Simulation summary

SiH4 adsorbed on Ru(0001) precovered with 3.1 Me-amd per nm², 1.59 nm² cell, Me-amd: N,N'-dimethylacetamidinate
functional: RPBE//rev-vdW-DF2
remark: the same calculation in rev-vdW-DF2 missed its lab check on clean surfaces; an adsorbed state may be short-lived; it may split as it lands
adsorption energy (negative if bound): -0.29 eV